compound & space group & method & volume [Å³ per atom] \\
\hline
PdPbF6 & R-3, rhombohedral & optB88-vdW & 15.4 \\